compound, space group, functional, remark, net magnetization [μB per atom]
Y3SnSe2, P-3m1, r2SCAN, -, 0.00
LaBaSi2, "Cmcm, #63", r2SCAN, -, 0.00
Ti3MnSr4O12, "Im-3m, #229", r²SCAN+U, -, 0.00
NiMg4Li3, "P4/mmm, #123", r2SCAN, -, 0.04
Ni25Ba6S27, "Pm-3m, #221", r2SCAN, the magnetic order is undecided, 0.01
Mo2ZrHf, "Fm-3m, #225", r2SCAN, -, 0.18
TlPdF6, C2/c, r²SCAN+rVV10, -, 0.00
Hf2Ge3Si, "Pmma, #51", r2SCAN, -, 0.00
CuNa2P, "Cmcm, #63", r²SCAN+rVV10, -, 0.00
MnBaO2I, "Cmcm, #63", r²SCAN+U, -, 0.00
Zn5Pd3, "P4/mmm, #123", PBEsol, -, 0.00
In2Ba3P4, "C2/c, #15", r2SCAN, -, 0.00
As4Te3, "R-3m, #166", r²SCAN+rVV10, -, 0.00
BiYO4, "P4/nbm, #125", r2SCAN, -, 0.00
Zr4SiC2, "P63/mmc, #194", r2SCAN, -, 0.00
Zn10LaSr, "Pmmm, #47", r2SCAN, -, 0.00